{"compound": "Mg3ZnGa4", "space_group": "Immm", "system": "(100) surface, 7.5 Å film", "method": "PBEsol", "E_vac − EF [eV]": 3.43}
{"compound": "NiIr₄Mo₅", "space_group": "P4/mmm", "system": "(101) surface plane, 10.8 Å thin film", "method": "r2SCAN", "E_vac − EF [eV]": 4.40}
{"compound": "AlB2-type titanium diboride", "space_group": "P6/mmm", "system": "(10-11) surface plane, 10.1 Å thin film", "method": "LDA", "E_vac − EF [eV]": 4.86, "experiment": "TiB2 (P6/mmm): work function = 3.95 eV (probably effective work function, thermionic emission)"}
{"compound": "Pd₂Ta", "space_group": "I4/mmm", "system": "(001) surface plane, 12.5 Å thin film", "method": "HSEsol", "E_vac − EF [eV]": 5.37}